| Formula | Space group | Case | Functional | Remark | Pairing energy for N_O^{5+} + Ta_Hf^{+} -> (N_O–Ta_Hf)^{6+} (> 0 is attractive) [eV] |
|---|---|---|---|---|---|
| monoclinic HfO2 | P21/c | N on O's site next to Ta on Hf's site | HSE06 | N_O–Ta_Hf(+6) has rearranged away from the named sites; N_O–Ta_Hf(+6) may not be converged; N_O(+5) may not be converged | -1.27 |